r2SCAN gives the (110) surface of CaScZnGa intermetallic (F4̄3m) (4.9 Å film) a surface energy per unit area of 0.7 J m-2.

r2SCAN gives potassium replacing strontium in SrIrIn₂ intermetallic (Cmcm) (1 in 8) (remark: doubtful) a ΔE_sub of 1.7 eV.